amorphous Al2O3 with no terminating surface groups, tricarbonyl(trimethylenemethane)ruthenium adsorbed on a full inhibitor layer of aniline (bound by aniline → C6H6N* + H*; 2.7 per nm²), surface cell area 1.11 nm² by r2SCAN+rVV10 (remark: one patch of a glass that a learned potential made) → closest-contact distance r_min from adsorbate H to inhibitor H 1.99 Å, height of the precursor Ru atom above the topmost heavy atom of the undisturbed layer -0.4 Å, Bader charge of the adsorbate -0.04 e
bare TiN(100) surface, reaction [C3H4F3S]* + Ru(EtCp)2 → EtCp* + [C3H4F3S]Ru(EtCp) (Ru(EtCp)2 = bis(ethylcyclopentadienyl)ruthenium) at a full inhibitor layer of CF3C2H4SH (bound by CF3C2H4SH → C3H4SF3* + ½ H2; 5.6 per nm²), surface cell area 1.78 nm², p = 10 Pa by transition-state theory on r2SCAN+rVV10 (remark: not checked against measurements; from a constrained structure, not a true saddle; with estimated vibrations) → log10 of the pre-exponential factor for the reaction from the adsorbed state in s⁻¹ at 250 °C 13.5, log k (base 10, k in s⁻¹) for the surface reaction from the adsorbed state at 250 °C -104.0